DFT results

crystal; space group; case; functional; remark; result
monoclinic HfO2; -; Nb–Mg complex (Nb_Hf–Mg_Hf), ground-state structure at each charge state q; hybrid DFT (HSE06); not checked against measurements; "relaxation volume for q = -1, E_F at the VBM -3.7 Å^3; trace of the relaxation volume tensor for q = -1, E_F at the CBM -3.7 Å^3; biaxial strain coefficient of the formation energy ((001) plane, tensile strain positive) in charge state -1, Fermi energy at the valence-band maximum 44 meV/%; strain derivative of the defect formation energy under uniaxial tension along [100], charge state -1, Fermi level at the VBM -18 meV/%"
c-In2O3; -; Si on the O site, 1E20 defects/cm3 of charge +4, Si shifted off its lattice site (interstitial-like, adjacent vacancy), no phonon scattering by carriers, single-mode RTA, 300 K; PBEsol (partly with r²SCAN force constants) + T-matrix and Boltzmann transport; "the same calculation in r2SCAN missed its lab check on dopants that give free carriers; the defect's scattering is probably a little low"; "phonon frequency at 50% cumulative lattice thermal conductivity 1.1 THz; mean free path below which phonons carry 50% of the heat 83 nm"
(101) surface of α-cristobalite SiO2 with 4.9 Q³ silanols/nm²; -; band of the antisymmetric deformation of CH3 bonded to Si (4 modes per cell) at the reacting site after the step O-H* + SiMe3(OEt) → O-SiMe2(OEt)* + CH4, in-plane cell area of 1.6 nm²; DFT-PBEsol; "not checked against measurements; the product may have lower forms"; infrared intensity per cell for polarization perpendicular to the surface 6.7 km/mol
F⁻-induced Si–Si bond scission in the silicon model cluster Si(SiH3)(OH)2–SiH3 in water; -; no explicit water beyond the model, etchant concentration 1 mol·L⁻¹, associative mechanism; PBE0-D3(BJ)/SMD//B3LYP-D4; "this method missed its lab check; with so few waters the barrier may be far off"; "ΔG‡(25 °C, largest rise from reactants or any earlier minimum) 25.5 kJ/mol; lg(k/s⁻¹) per bond from Eyring theory at 25 °C and c(etchant) = 1 mol/L 8.3"
GaN; -; Sc–B complex (Sc_Ga–B_Ga), charge +1, spin 1/2, about Cs symmetry, nucleus: Sc with 4 N at 2.05 to 2.16 Å, part of the defect, 3.17 Å from the atom with the most spin; DD-PBE0 on HSE06 geometries; not checked against measurements; eQV_zz/h at the ⁴⁵Sc nucleus -11.3 MHz
V_In centre in the near-interface region of Al2O3 on cation-terminated In0.5Ga0.5As(001); -; 6.4 Å into the In0.5Ga0.5As from interface 2, the lower cation-terminated (001) face of In0.5Ga0.5As against Al2O3, at a site bonded to 4 As; hybrid DFT (HSE06); "one site in one model; one charge is only metastable; the defect moves or rebonds away from this site; this method missed its lab check"; "Fermi level above the amorphous Al2O3 VBM at which charge states +2 and +1 have equal formation energy 1.61 eV; trap depth below the conduction band of amorphous Al2O3, +2/+1 transition 3.83 eV; thermodynamic charge-state transition energy (+1/0) from the valence band top of In0.5Ga0.5As 0.71 eV; conduction band minimum of In0.5Ga0.5As minus the (+1/0) charge transition level -0.19 eV; Fermi level above the amorphous Al2O3 VBM at which charge states +1 and 0 have equal formation energy 2.60 eV; trap depth below the conduction band of amorphous Al2O3, +1/0 transition 2.84 eV"
amorphous In-Ga-Zn oxide (In:Ga:Zn = 1:2:1); -; "O atom (bonded to 1 In and 2 Ga; 3.89 Å from the defect) at interstitial H (charge +1; as a hydroxyl; nearest metals Zn at 2.2 Å, Zn at 2.6 Å, Ga at 2.7 Å, Ga at 2.8 Å and In at 2.9 Å)"; HSE06 on r²SCAN geometries; "such values missed their lab check; a learned potential made the glass"; nuclear quadrupole coupling constant C_Q of ¹⁷O 6.29 MHz
sapphire (Al2O3); -; Cu–Ga complex (Cu_i–Ga_Al), charge +1, atom: Ga with 6 O at 1.87 to 2.12 Å, part of the defect; HSE06 ΔSCF on r²SCAN geometries; such values missed their lab check, which had only other elements; Ga 2p core-level shift with respect to Ga_Al in the 0 charge state 0.59 eV
clean AlN(10-10); -; "C atom (in CH3; bonded to 3 H, and to Al of the surface) of reacted SiMe3(NHSiMe3) (split into C5H16NSi2 (on Al and N) and CH3 (on Al)), 0.59 nm⁻² coverage"; r²SCAN ΔSCF on r²SCAN+rVV10 geometries; "its lab check passed, but had no case like this; other products may be lower"; C 1s core ionization energy (relative to the vacuum level of the surface with no adsorbate, calibrated using one experimental peak) 287.86 eV
clean rhodium (111) surface; -; ordered monolayer of the carboxylic acid C3H6O2 (R-COOH → RCOO* + ½ H2, R = ethyl), surface density 5.36 molecules per nm², 1 in each cell; rev-vdW-DF2; "this kind of calculation missed its lab check; such changes were mostly too negative"; WF shift vs. uncoated substrate -1.71 eV
monoclinic ZrO2; P21/c; C on O's site next to F on O's site, charge 0, spin 1/2, on the O site with 4 Zr at a mean 2.21 Å and the O site with 3 Zr at a mean 2.09 Å, about C1 symmetry, nucleus: F with 3 Zr at 2.12 to 2.35 Å, part of the defect, 2.64 Å from the atom with the most spin; hybrid DFT (HSE06); "this charge is never the stable one; in a test radical the isotropic part was over 25% off the all-electron value"; "¹⁹F isotropic hyperfine interaction A_iso -10.0 MHz; ¹⁹F axial hyperfine parameter (A∥ − a_iso)/2 4.48 MHz"
bare Al(111) surface; -; "surface Al atom (bonded to 7 Al, and to N of the adsorbate; level with the adsorbate-free surface's top heavy atom) beside the adsorbed product of the step N2H4 → NHNH2* + H* (N2H4 dissociates at a bond to H), 0.91 nm⁻² coverage"; r²SCAN on r²SCAN+rVV10 geometries; the product may have lower forms; "ground-state q_Bader(Al) 0.31 e; Bader atomic charge q(Al) in the core-hole final state, hole charge counted -1.08 e"